| crystal | space group | case | functional | net magnetic moment of the simulation cell (spin only) [Bohr magnetons] | maximum local spin moment [Bohr magnetons] |
|---|---|---|---|---|---|
| MnAlSi | I4mm | bismuth-on-silicon substitution (BiSi), on 1 of 16 sublattice sites | LDA | 0.980 | 0.180 |
| RbMgBiCl6 | P312 | neutral vacant chlorine site (VCl), 27-atom host supercell | GGA-PBEsol | 1 | 0.293 |